Calculated properties

With r²SCAN+rVV10, we obtain for the added Zr atom (originally bonded to 6 F) carrying 1 dmae (the surface has 1 F fewer; dmae = 2-dimethylaminoethoxide) on β-ZrF4(100) with one added ZrF4 unit (1.54 nm² cell) a Bader charge of the Zr atom of 2.76 e, a total Bader charge of the ligands of -0.46 e, an outward displacement of the Zr atom of 0.28 Å, a length of the Zr atom's shortest bond to the surface of 2.05 Å and a number of the Zr atom's remaining bonds to the surface of 2.

With r²SCAN+rVV10, we obtain for a top Zr atom (originally bonded to 6 F; already out on the surface, 6.4 Å from its lattice site) carrying 1 hfac (the surface has 1 F fewer) on fluorinated monoclinic ZrO₂(1̄11) surface at a F coverage of 18.0 nm⁻² (in a rebuilt form of the surface, 1.33 nm² cell) (remark: the surface has many rebuilt forms, and lower ones may exist; the surface is metastable, as it has a lower form) a Bader charge of the Zr atom of 2.83 e, a total Bader charge of the ligands of -0.62 e, an outward displacement of the Zr atom of -0.42 Å, a length of the Zr atom's shortest bond to the surface of 2.14 Å and a number of the Zr atom's remaining bonds to the surface of 4.